- a-Si3N4 with 4.3 NH2/nm² and 4.3 NH/nm², reaction N-H* + Ru(EtCp)(NC4H4) → N-Ru(EtCp)* + pyrrole (Ru(EtCp)(NC4H4) = (ethylcyclopentadienyl)(pyrrolyl)ruthenium) at a full inhibitor layer of acetic acid (bound by AcOH + NH2* → C2H3O2* + NH3; 4.3 per nm²), less one molecule per cell,, 1.16 nm² periodic slab model: HSE06-D3(BJ)//r²SCAN+rVV10 (remark: not checked against measurements; its edge-sharing tetrahedra may be unusually reactive; one patch of a glass that a learned potential made; the slab has a lower form) saddle-point energy relative to the isolated reactants 1.16 eV, transition-state energy relative to the adsorbed state 2.23 eV, transition-state energy difference between the inhibited and uninhibited surfaces (inhibited − uninhibited, each at its best site) 0.91 eV, energy of the adsorbed products relative to the separated reactants 1.00 eV, energy of the separated products relative to the separated reactants 2.02 eV
- clean W(110) surface, reaction Hf(NMe2)4 → C8H23HfN4* + H* (by C-H scission; Hf(NMe2)4 = tetrakis(dimethylamido)hafnium) at a full inhibitor layer of trimethylamine (bound by NMe3 → C3H8N* + ½ H2; 3.4 per nm²), 1.48 nm² periodic slab model: rev-vdW-DF2//r²SCAN+rVV10 (remark: not checked against measurements; an unconfirmed saddle; the inhibitors move aside, over an unknown barrier) saddle-point energy relative to the isolated reactants 0.47 eV, transition-state energy relative to the adsorbed state 1.08 eV, transition-state energy difference between the inhibited and uninhibited surfaces (inhibited − uninhibited, each at its best site) 3.51 eV
- OH-terminated amorphous SiO2 (4.1 OH nm⁻²), reaction [C2F3O2]* + MoCl5 → Cl* + [C2F3O2]MoCl4 at a full inhibitor layer of CF3COOH (bound by CF3COOH + OH* → C2O2F3* + H2O; 3.4 per nm²), 1.45 nm² periodic slab model: r²SCAN+rVV10 (remark: not checked against measurements; one patch of a glass that a learned potential made; the slab has a lower form) saddle-point energy relative to the isolated reactants 1.18 eV, transition-state energy relative to the adsorbed state 1.86 eV, energy of the adsorbed products relative to the separated reactants -0.01 eV, energy of the separated products relative to the separated reactants 0.27 eV
- clean Ru(0001) surface, reaction Ru(tmm)(CO)3 → C7H5O3Ru* + H* (by C-H scission; Ru(tmm)(CO)3 = tricarbonyl(trimethylenemethane)ruthenium) at a full inhibitor layer of 1,2,4-triazole (bound by triazole → C2H3N3*; 3.8 per nm²), 1.57 nm² periodic slab model: rev-vdW-DF2//r²SCAN+rVV10 (remark: not checked against measurements) saddle-point energy relative to the isolated reactants 0.69 eV, transition-state energy relative to the adsorbed state 1.26 eV, transition-state energy difference between the inhibited and uninhibited surfaces (inhibited − uninhibited, each at its best site) 3.72 eV, energy of the adsorbed products relative to the separated reactants 0.01 eV
- OH-terminated amorphous Al2O3 (7.2 OH nm⁻²), reaction [C4H12NSi]* + Mo(MeCp)(CO)2(NO) → [C4H12NSi]Mo(MeCp)(CO)(NO)* + CO (Mo(MeCp)(CO)2(NO) = dicarbonyl(methylcyclopentadienyl)(nitrosyl)molybdenum) at a full inhibitor layer of bis(dimethylamino)dimethylsilane (bound by SiMe2(NMe2)2 + H* → SiC4H12N* + C2H7N; 1.8 per nm²), less one molecule per cell,, 1.11 nm² periodic slab model: optB88-vdW//r²SCAN+rVV10 (remark: not checked against measurements; an unconfirmed saddle; one patch of a glass that a learned potential made; the slab has a lower form) saddle-point energy relative to the isolated reactants 0.86 eV, transition-state energy relative to the adsorbed state 2.07 eV
- Mo(110), with half a layer of O in threefold hollows (2×1), reaction Hf(NMe2)4 → C8H23HfN4* + H* (by C-H scission, on the surface's metal atoms; Hf(NMe2)4 = tetrakis(dimethylamido)hafnium), 1.12 nm² cell: RPBE//r²SCAN+rVV10 (remark: r2SCAN+rVV10 missed its lab check on barriers; a lower path may exist; crowded by its periodic images; other bonds change too) saddle-point energy relative to the isolated reactants 1.42 eV
- clean Cu(111) surface, reaction RuO4 → RuO3* + O* at a full inhibitor layer of butanethiol (bound by BuSH → C4H9S* + ½ H2; 6.1 per nm²), 1.48 nm² periodic slab model: r²SCAN+rVV10 (remark: not checked against measurements; from a constrained structure, not a true saddle; includes a rearrangement of the surface; the inhibitors move aside, over an unknown barrier; the top may be a constrained point on the way into the layer) saddle-point energy relative to the isolated reactants 0.26 eV, transition-state energy difference between the inhibited and uninhibited surfaces (inhibited − uninhibited, each at its best site) 3.07 eV
- OH-terminated amorphous HfO2 (6.7 OH nm⁻²), reaction Ti(NMe2)4 → Ti(NMe2)3* + NMe2* (Ti(NMe2)4 = tetrakis(dimethylamido)titanium), 1.19 nm² periodic slab model: r²SCAN+rVV10 (remark: this method missed its lab check on barriers; a lower path may exist; one patch of a glass that a learned potential made) saddle-point energy relative to the isolated reactants -0.65 eV
- TiN (100), bare, reaction RuO4 → RuO3* + O* at a full inhibitor layer of bis(dimethylamino)dimethylsilane (bound by SiMe2(NMe2)2 → SiC4H12N* + C2H6N*; 1.1 per nm²), less one molecule per cell,, 1.78 nm² periodic slab model: r²SCAN+rVV10 (remark: not checked against measurements; from a constrained structure, not a true saddle; its electronic state is in doubt; other bonds change too) saddle-point energy relative to the isolated reactants -7.51 eV, transition-state energy difference between the inhibited and uninhibited surfaces (inhibited − uninhibited, each at its best site) -0.52 eV
- ZrO2 (amorphous), reaction Zr-O + H2 → Zr-H + H-O of one molecule with one Zr-O bond, at a typical 2.13 Å bond making Zr–O–Zr angles of 110° and 143°, target Zr bonded to 6 O, leaving O to 3 Zr: rev-vdW-DF2 on r²SCAN+rVV10 geometries (remark: barely checked against measurements; a learned potential made the glass; other bonds change too; probably about 0.2 eV too low, to judge by coupled cluster on molecules; the search is unsure in glasses with a metal; the attacked bond doesn't fully break) ETS (vs. free gas + empty glass) 2.18 eV, barrier to reaction from the molecule's energetically most favourable state beside the bond 0.68 eV
- amorphous SiBCN with 8% H (modelled as Si28B24N54C8H10), reaction B-N + H2O → B-OH + H-N of one molecule with one B-N bond, at one 1.49 Å bond picked as typical, with the attacked B bonded to 2 N and 1 C, and the leaving N to 1 B and 2 Si at angles of 104° and 129° to the bond: r²SCAN on r²SCAN+rVV10 geometries (remark: barely checked against measurements; the glass is a bond-switching model; this glass's gap and easiest reactions may be those of defects; probably about 0.2 eV too low, to judge by coupled cluster on molecules) ETS (vs. free gas + empty glass) 1.19 eV, barrier to reaction from the molecule's energetically most favourable state beside the bond 1.72 eV